{"formula": "Sr7Sc6TiO18", "sg": "R-3, no. 148", "case": "(21-31) surface plane", "xc": "r²SCAN", "remark": "may be polar", "surface energy γ [J m-2]": 1.19}
{"formula": "colquiriite-type LiCaFeF6", "case": "(11-20) surface plane", "xc": "r²SCAN", "surface energy γ [J m-2]": 0.73}
{"formula": "PrZn3MnN4", "sg": "C2/m, no. 12", "xc": "r²SCAN", "remark": "4f levels left out", "computed energy gap [eV]": 0.00}
{"formula": "MgNb", "sg": "P4/nmm, no. 129", "xc": "r²SCAN", "crystallographic density D_x [g/cc]": 4.84, "decomposition energy (negative if stable) [meV per atom]": 66, "cohesive energy of the solid [eV atom⁻¹]": 4.01, "N(E_F) [per eV per atom]": 0.72}
{"formula": "Mn4GaAlC2", "sg": "P-6m2, no. 187", "xc": "r²SCAN", "shear modulus G [GPa]": 105, "Young's modulus (Y) [GPa]": 260}
{"formula": "CrFeCoAl", "sg": "P4/nmm", "xc": "r²SCAN", "ΔH_f [eV atom⁻¹]": -0.13}
{"formula": "BiAl3Te6", "sg": "P21/c, no. 14", "xc": "r²SCAN+rVV10", "net magnetic moment μ [Bohr magnetons per atom]": 0.00}
{"formula": "CuSc2O3(TeO3)", "sg": "Pbca, no. 61", "xc": "r²SCAN+rVV10", "maximum local magnetic moment [Bohr magnetons]": 0.63, "saturation magnetization [T]": 0.00, "energy change from FM to the most stable non-FM ordering [meV per magnetic atom]": -7}
{"formula": "Ti7Si3", "sg": "Fmmm, no. 69", "xc": "r²SCAN", "maximum local magnetic moment [Bohr magnetons]": 0.80, "saturation magnetization [T]": 0.02, "Fermi-level spin polarization magnitude [%]": 5}
{"formula": "SrTeF6", "sg": "P212121", "xc": "r²SCAN", "ΔH_f [eV atom⁻¹]": -3.00}
{"formula": "Co3MnSe4", "sg": "I-42m", "xc": "r²SCAN+rVV10", "maximum local magnetic moment [Bohr magnetons]": 4.14, "saturation magnetization [T]": 0.13, "energy change from FM to the most stable non-FM ordering [meV per magnetic atom]": -210}
{"formula": "Mn2Co4GeSi", "sg": "P4/mmm", "case": "(100) surface", "xc": "r²SCAN", "surface energy γ [J m-2]": 2.23}